First-principles data

Sn2Ge3Si7 (Pm), neutral Si-on-Sn antisite (next to 4 Si), 24-atom cell, from the pure elements
functional: r²SCAN
formation energy: -0.31 eV

LiHfPtAl (#216), neutral V_{Pt} center, 32-atom cell, from the pure elements
functional: PET-MAD-S 1.6 (machine-learned potential)
formation energy: 4.75 eV

BaPtBiO6 (#149), neutral Pt_{i} center, 27-atom cell, from the pure elements
functional: OFR2
remark: doubtful: it includes the strain energy of another functional's geometry
formation energy: -1.50 eV

BaMg2Sb2 (#139), neutral V_{Sb} center, 45-atom cell, from the pure elements
functional: DFT-LDA
remark: doubtful: it includes the strain energy of another functional's geometry
formation energy: 2.55 eV

V2Ru3Ir3 (#187), neutral Ir_{V} center (site 2 of 2), 24-atom cell, from the pure elements
functional: HSE
remark: doubtful: it includes the strain energy of another functional's geometry
formation energy: 0.36 eV

ordered Cd2Sn2.5Ge0.5O8 (#2), neutral V_{O} center (site 4 of 8), 52-atom cell, from the pure elements
functional: r²SCAN
remark: doubtful: the cell isn't fully relaxed
formation energy: 3.59 eV

Sc3Ru2Pt (#164), neutral V_{Pt} center, 36-atom cell, from the pure elements
functional: HSE
remark: doubtful: it includes the strain energy of another functional's geometry
formation energy: 4.20 eV

Ti3GeO8 (#115), neutral V_{Ge} center, 48-atom cell, from the pure elements
functional: r²SCAN+D3(BJ)
formation energy: 12.11 eV

Pt5AgSi (#123), neutral H_{i} center, 28-atom cell, from the pure elements
functional: TM
remark: doubtful: it includes the strain energy of another functional's geometry
formation energy: 0.08 eV

Co3NiGe8 (#5), neutral V_{Co} center (site 3 of 3), 36-atom cell, from the pure elements
functional: HSE
remark: doubtful: it includes the strain energy of another functional's geometry
formation energy: 0.92 eV

CdGeTeO6 (#149), neutral Te_{i} center, 27-atom cell, from the pure elements
functional: HSE
formation energy: 5.40 eV

Au6Ag5Ge (#71), neutral V_{Ag} center (site 2 of 3), 36-atom cell, from the pure elements
functional: r²SCAN+SOC
remark: doubtful: it includes the strain energy of another functional's geometry
formation energy: 0.49 eV

ordered Cd0.5Hg0.125Zn0.375Se (#8), neutral V_{Cd} center (site 1 of 4), 32-atom cell, from the pure elements
functional: HSE
remark: doubtful: it includes the strain energy of another functional's geometry
formation energy: 4.17 eV

Ta2Mo2Se7Te (Pm), neutral Ta vacancy (next to 4 Se and 2 Te), 24-atom cell, from the pure elements
functional: SevenNet-l3i5 (machine-learned potential)
remark: doubtful: it includes the strain energy of another functional's geometry
formation energy: 3.01 eV

ordered Sn0.4Ge0.6S0.4Se0.6 (#8), neutral V_{Ge} center (next to 2 S and 4 Se), 30-atom cell, from the pure elements
functional: HSE
remark: doubtful: it includes the strain energy of another functional's geometry
formation energy: -0.07 eV

Pd6AuZn (#123), neutral V_{Pd} center (next to 2 Au, 8 Pd and 2 Zn), 32-atom cell, from the pure elements
functional: MS-PBEl
remark: doubtful: it includes the strain energy of another functional's geometry
formation energy: 1.29 eV